First-principles data

Ce4H7N7 [#1] | DFT-PBEsol | net magnetic moment μ: 0.00 Bohr magnetons per atom